DFT results

| Crystal | Symmetry | System | Theory | Remark | Result |
|---|---|---|---|---|---|
| CaSi2Al2 | P4/nmm | - | PET-OMat-S (machine-learned potential) | - | formation energy from the elements -0.17 eV per atom |
| L10 NiFe | - | uniaxial [100] strain of +3% | optPBE-vdW | - | wavenumber of the lowest-lying optical phonon at the Brillouin zone centre (negative if imaginary) 194.6 cm⁻¹ |
| SrIrFeGe2 | I-4m2 | - | PBEsol+DMFT | - | largest screened d-shell local moment in the paramagnetic phase 1.208 Bohr magnetons; max. instantaneous d moment 2.064 Bohr magnetons; mass enhancement factor 2.174 |
| aluminum vanadate | Cmcm | - | r²SCAN | - | static εr 9.1 |
| ordered Cd0.75Zn0.25S | P-43m | under 6 GPa | PET-OMat-S (machine-learned potential) | - | average lattice thermal conductivity at 300 K 6.163 W/m-K; κl,avg (300 K, no isotope scattering) 6.357 W/m-K |
| LiPd2Si | Fm-3m | - | GGA-PBEsol | without LO-TO splitting | maximum zone-center phonon frequency (no LO-TO splitting) 443 cm⁻¹ |
| CsK2Ag3Sb2 | R-3m | - | GGA-PBEsol | - | C33 35.40 GPa; C44 15.48 GPa; Poisson's ratio (Voigt–Reuss–Hill average) 0.260; polycrystalline longitudinal sound velocity 2.714 km/s; transverse acoustic velocity vT in polycrystalline form 1.546 km/s; ΘD (elastic) 162.3 K |
| YLuSbTe | C2/m | - | optB88-vdW | - | calculated band gap 0.00 eV |